{"compound": "CaV3Sb4", "space_group": "Fmmm", "method": "DFT-r2SCAN", "bulk modulus [GPa]": 56}